Computed values

Compound	Symmetry	Case	Functional	Result
ZrGa3	I4/mmm	(100) surface, 9.7 Å film	PBEsol	average nearest-neighbor distance ⟨d_NN⟩ 2.729 Å; slab thickness between the outermost nuclei 7.952 Å; shortest interatomic distance 2.692 Å
AlGa2PAs2	I-4m2	neutral aluminum-on-gallium antisite defect, calculated in a cell of 30 atoms	HSE06@PBE	calculated largest eigenvalue gap in the neighborhood of the Fermi level 2.091 eV; calculated ε(lowest unoccupied) − ε(highest occupied) 2.091 eV
In2PSb	P3m1	-	PBEsol	DOS within ~0.2 eV of E_F 0.058 states/eV per atom; Hill-averaged shear modulus G_H 23.11 GPa; Hill-averaged Young's modulus 60.25 GPa; c11 82.63 GPa; c12 38.41 GPa; c13 28.86 GPa
Ba2HfPbO6	P4/mmm	-	SevenNet-l3i5 (machine-learned potential)	V/N 15.6 A^3/atom